{"compound": "SiO₂(101) (α-cristobalite, 4.9 single silanols/nm²)", "system": "band of the O-H stretch of hydrogen-bonded OH bonded to Hf and Si (one mode per cell) at the reacting site after the step O-HfCl3* + H2 → O-HfHCl2* + HCl (earlier: HfCl4 binds at O-H and loses Cl as HCl), lateral cell size 1.6 nm²", "method": "rev-vdW-DF2", "remark": "such values missed their lab check in r2SCAN+rVV10; the product may have lower forms", "harmonic wavenumber [cm-1]": 3409}
{"compound": "(100) LiF", "system": "ligand transfer F* + SiBr(CH3)3 → Br* + SiF(CH3)3, which hands Br to a top Li atom (originally bonded to 5 F), lateral cell area of 1.18 nm²", "method": "rev-vdW-DF2//r2SCAN+rVV10", "remark": "not checked against measurements; the product has a lower form", "reaction energy (from the separated reactants to the separated products) [eV]": 1.32, "desorption energy of the gaseous product [eV]": 0.95}
{"compound": "isolated C adatom on the bare InAs(110) surface", "method": "rev-vdW-DF2", "remark": "not checked against measurements; the adatom is metastable, as it's lower once it enters or rearranges the surface", "adsorption energy from the free atom (negative if bound) [eV]": -3.894}
{"compound": "hydroxylated α-phase Al₂O₃(0001) at 15.3 bridging OH per nm²", "system": "reaction O-InMe2* + H2O → O-InMe(OH)* + CH4 (co-reactant's ligand exchange; following O-H* + InMe3 → O-InMe2* + CH4; the grafted In is bonded to one O and one OH of the surface), periodic cell with a 1.37 nm² cross section", "method": "HSE06-D3(BJ)//r2SCAN+rVV10", "calculated gap of the thin slab with its surface states (before the step) [eV]": 5.20, "highest occupied level of the slab (before the step, relative to vacuum) [eV]": -6.16, "lowest unoccupied level of the slab (before the step, relative to vacuum) [eV]": -0.96, "calculated gap of the thin slab with its surface states (at the transition state) [eV]": 5.00, "calculated gap of the thin slab with its surface states (after the step, with any gaseous product gone) [eV]": 5.14, "highest occupied level of the slab (after the step, with any gaseous product gone, relative to vacuum) [eV]": -6.16}
{"compound": "H at an interstitial site in amorphous In-Ge oxide (In:Ge = 5:1 at. ratio)", "system": "155-atom cell, configuration 5", "method": "r2SCAN meta-GGA", "remark": "a learned potential made the glass; not checked against measurements; the RPA puts such levels lower in energy", "transition level below conduction band (+1/-1, between each charge's most stable site, counting only the hydride at -1) [eV]": -1.41}
{"compound": "the reaction Si3H8* → SiH3SiHSiH3* + H* on Si-terminated Mo3Si(110) precovered with 7.4 Br per nm²", "system": "1.35 nm² cell", "method": "rev-vdW-DF2", "remark": "this method missed its lab check on clean surfaces' barriers; the saddle has no imaginary mode on a rigid slab; it binds differently on the clean surface", "energy of the transition state less that on the clean surface, both relative to the gas [eV]": 2.31}
{"compound": "C", "space_group": "Fd-3m", "system": "B on C's site next to Sn on C's site, charge 0, spin 1/2, about C3v symmetry", "method": "PBEsol on HSE06 geometries", "net spin on all the B atoms [electrons]": 0.32, "net spin on all the C atoms [electrons]": 0.54, "net spin on all the Sn atoms [electrons]": 0.15}
{"compound": "Si-terminated hexagonal MoSi₂(101̄1) slab with Cl in a subsurface interstitial position", "system": "1.4 Cl/nm², most stable site at depth ≤ 2.15 Å", "method": "RPBE on rescaled rev-vdW-DF2 geometries", "remark": "the same calculation in rev-vdW-DF2 missed its lab check on pure metals; metastable, as a structure with a displaced host atom lies over 1 eV lower", "absorption energy (Cl taken from gaseous HCl minus ½ H2, negative if exothermic) [eV]": 6.84, "energy relative to Cl on the surface [eV]": 7.65}
{"compound": "a Si vacancy near the interface of SiO2 on the polar faces of 4H-SiC (model 4)", "system": "1.3 Å into the 4H-SiC from interface 2, the C face, (000-1), of 4H-SiC against SiO2, at a site bonded to 4 C", "method": "HISS", "remark": "one site in one model; the defect moves or rebonds away from this site; includes a wider rearrangement of the stack; its rebonding leaves an atom further out short of a bond; not converged with the cell's size; the same calculation in HSE06 missed its lab check", "effective correlation energy U (charge +1) [eV]": 1.66, "effective correlation energy U (charge 0) [eV]": -0.28}
{"compound": "amorphous Ru₄₆W₂₈N₂₆ with one added Li atom", "system": "geometry-optimized from the largest cavities, site average", "method": "RPBE on r2SCAN geometries", "remark": "not checked against measurements; a learned potential made the glass; the glass settled further at some sites", "solution energy (against bulk Li) [eV]": -0.69}
{"compound": "monoclinic ZrO₂", "system": "vanadium substituting for zirconium, charge -1, spin 1, about C1 symmetry, nucleus: O with 2 Zr at 2.03 to 2.05 Å and 1 V at 2.05 Å, 2.05 Å from the atom with the most spin", "method": "r2SCAN on HSE06 geometries", "remark": "the sign means little, as η is near 1", "quadrupole coupling eQVzz/h of ¹⁷O [MHz]": -1.04}
{"compound": "amorphous oxide of In and Zn in the atomic ratio 1:2", "system": "O atom (bonded to 1 In and 3 Zn; 3.21 Å from the defect) at interstitial H (charge -1; as a hydroxyl; nearest metals Zn at 2.7 Å, In at 2.7 Å, Zn at 2.8 Å, Zn at 3.1 Å and Zn at 3.1 Å)", "method": "LAK on r2SCAN geometries", "remark": "such values missed their lab check; a learned potential made the glass; it may ionize in a larger cell; metals trap two of the electrons, and in HSE06 such forms are almost never as stable as charge +1; includes a lasting rearrangement of the glass", "quadrupole coupling C_Q of ¹⁷O [MHz]": -1.70}
{"compound": "tetragonal GeO₂", "system": "chromium substituting for germanium, charge 0, spin 1, about D2h symmetry, nucleus: O with 3 Ge at 1.87 to 1.91 Å, 3.45 Å from the atom with the most spin, mean of 4 alike", "method": "PBEsol on HSE06 geometries", "isotropic ¹⁷O hyperfine coupling a [MHz]": -3.44, "axial ¹⁷O hyperfine coupling b (A∥ = a + 2b) [MHz]": -0.48, "quadrupole coupling eQVzz/h of ¹⁷O [MHz]": 7.73, "net spin on the atom (in its Voronoi cell) [electrons]": 0.004}
{"compound": "Zn₂SnO₄ (P₄₁₂₂) with W at 1.5×10²¹ cm⁻³ on 12.5% of Sn sites", "system": "neutral dopants in a periodic supercell, undoped r2SCAN lattice parameters, without SOC", "method": "r2SCAN meta-GGA", "remark": "not checked against measurements; dopant states pin the Fermi level, so the carrier count is an estimate", "shift on doping of the lowest level into which the valence band edge splits (majority spin) [eV]": -0.152, "spectral weight of the lowest level into which the valence band edge splits (majority spin) [%]": 21, "shift on doping of the second-lowest level into which the valence band edge splits (majority spin) [eV]": -0.006, "spectral weight of the second-lowest level into which the valence band edge splits (majority spin) [%]": 77}
{"compound": "H-terminated Ge(110) (one H per top Ge atom) with 0.7 HF per nm² adsorbed", "system": "lateral cell area of 1.36 nm²", "method": "r2SCAN+rVV10", "remark": "a rebuilt layer, which a real surface needn't reach; from a provisional projection", "mean ICOHP of the intact back bonds to Ge before the modification (surface Ge bonded to 1 F of the added atoms) [eV]": -5.32, "mean ICOHP of the intact back bonds to Ge after the modification (surface Ge bonded to 1 F of the added atoms) [eV]": -5.35}
{"compound": "aqueous reaction H14F2Si10 (SMILES F[Si]1(F)[SiH]2[SiH2][SiH]3[SiH2][SiH]([SiH2]2)[SiH2][SiH]1[SiH2]3) + NH2OH → H17F2NOSi10 (SMILES NO[Si](F)(F)[SiH]1[SiH2][SiH]2[SiH2][SiH2][SiH2][SiH]([SiH2]2)[SiH2]1)", "system": "undissociated solutes at 1 mol L⁻¹ in pure water, no explicit solvent molecules", "method": "PBE0-D3(BJ)/SMD//B3LYP-D4", "remark": "checked against only a few measurements", "Gibbs energy of reaction at 25 °C [kJ/mol]": -45.5}
{"compound": "amorphous phase of In-Ga-Zn-O with 1:4:1 cation stoichiometry", "system": "Zn atom (bonded to 4 O; 2.59 Å from the defect) at interstitial H (charge -1; as H on metal; nearest metals Ga at 1.7 Å, Zn at 1.9 Å, Zn at 2.6 Å, Ga at 3.1 Å and Ga at 3.3 Å)", "method": "HSE06 on r2SCAN geometries", "remark": "such values missed their lab check; a learned potential made the glass; usually not the lowest form at this charge", "quadrupole coupling C_Q of ⁶⁷Zn [MHz]": 20.6}
{"compound": "wurtzite GaN", "space_group": "P63mc", "system": "interstitial P, neutral, 1 unpaired electron", "method": "HSE06 hybrid DFT", "remark": "from a small supercell, whose images affect the defect strongly", "distance from P to N (the nearest N) [Å]": 1.61, "stretching force constant between P and N (the nearest N) [eV/Å²]": 34.9, "distance from P to Ga (the nearest Ga) [Å]": 2.15, "stretching force constant between P and Ga (the nearest Ga) [eV/Å²]": 16.1, "distance from P to Ga (the 2nd nearest Ga) [Å]": 2.18, "stretching force constant between P and Ga (the 2nd nearest Ga) [eV/Å²]": 14.7}
{"compound": "cell of 16 MgO formula units in the NaCl structure with 1 Be substituting for Mg", "system": "(111) thin film under -1% biaxial strain, SG Cm, pseudocubic a ≤ b ≤ c", "method": "r2SCAN+rVV10", "remark": "this method missed its lab check; r2SCAN+rVV10 missed a lab check of how strain shifts anatase's soft mode", "soft-mode share of the ionic permittivity along a": 0.10, "soft-mode share of the ionic permittivity along b": 0.10}
{"compound": "heavily lead-doped β-Ga₂O₃ (C2/m) with dopants occupying 4.17% of the gallium sites (1.6×10²¹ atoms/cm³)", "system": "neutral dopants periodically arranged on Cs sites with 6-fold oxygen coordination, undoped lattice constants from r2SCAN, SOC omitted", "method": "TASK on r2SCAN geometries", "remark": "not checked against measurements; another form is close in energy, and other methods may prefer it", "shift on doping of the lowest level into which the valence band edge splits (minority spin) [eV]": -0.045, "spectral weight of the lowest level into which the valence band edge splits (minority spin) [%]": 15, "shift on doping of the second-lowest level into which the valence band edge splits (minority spin) [eV]": 0.033, "spectral weight of the second-lowest level into which the valence band edge splits (minority spin) [%]": 72}
{"compound": "the aqueous cleavage of the Si-N bond of Si(NHSiH3)2(NH2)-NHSiH3 (a cluster model of silicon nitride) by HO2⁻ (keeping its O-O bond)", "system": "3 further explicit waters, etchant at 1 mol/L, associative path", "method": "ωB97M-V/SMD//B3LYP-D4", "remark": "this method missed its lab check; ωB97M-V's Si-N barriers are far below those from measured etch rates", "Gibbs energy barrier at 25 °C (largest rise from the reactants or any minimum reached first) [kJ/mol]": 53.3, "log10 of the Eyring rate per bond in s⁻¹ (25 °C, 1 mol/L of etchant)": 3.4, "log10 of the second-order Eyring rate constant per bond in L mol⁻¹ s⁻¹ (25 °C, dilute limit)": 3.4}
{"compound": "amorphous oxide of Ga and Zn in the atomic ratio 2:1", "system": "Ga atom (bonded to 4 O at 1.82 to 1.93 Å), defect-free, melt-quenched sample 6", "method": "LAK on r2SCAN geometries", "remark": "such values missed their lab check; a learned potential made the glass", "quadrupole coupling C_Q of ⁷¹Ga [MHz]": -20.7}
{"compound": "beta-Si₃N₄ (0001) (clean surface)", "system": "surface Si atom (bonded to 3 N, and to N of the adsorbate; 0.2 Å below the adsorbate-free surface's top heavy atom; one of 2 alike) beside intact adsorbed HfCp(NMe2)3, adsorbed at a surface density of 0.67 × 10¹⁴ per cm²", "method": "r2SCAN on r2SCAN+rVV10 geometries", "remark": "the surface is metastable, as it has a lower form; partly dissociated, with a bond stretched by over 18%; at best metastable, as a reacted form is lower", "Bader charge of Si (ground state) [e]": 3.04, "Bader charge of Si (with the core hole, counting its charge) [e]": 2.93, "range of the initial-state Si 2p3/2 shifts over the like atoms (highest less lowest) [eV]": 0.18}
{"compound": "Ag-doped Σ7 (321)[1̄11] symmetric tilt grain boundary in fcc Ir", "system": "replacing the most tightly squeezed iridium atom, one solute atom for every 0.83 nm²", "method": "r2SCAN meta-GGA", "remark": "this method missed its lab check", "segregation energy from a substitutional site in bulk Ir (negative if bound) [eV]": 0.18}